DFT results

With DFT-PBEsol, we obtain for P transport along the coincidence interface of Rh(111) with α-Al2O3(0001), Al-terminated (lattices matched 3:1 by surface cells, in-plane rotation 30°, Al2O3 lattice strained to fit by -2.2% and -2.2%) (remark: the same calculation in r2SCAN missed its lab check; an idealized interface; the cell's two interfaces act on each other across the thin layer) a migration barrier of the pair of substitutional P and a vacancy on Rh sites (along [-101]) of 0.95 eV, a migration barrier of the pair of substitutional P and a vacancy on Rh sites (along [1-21]) of 0.95 eV, a migration barrier of the P interstitial or interstitialcy (along [-101]) of 0.84 eV and a migration barrier of the P interstitial or interstitialcy (along [1-21]) of 0.84 eV.